DFT results

Compound	Space group	Functional	Volume [Å³/atom]
orthorhombic LaAu	Cmcm	SevenNet-l3i5 (machine-learned potential)	28.1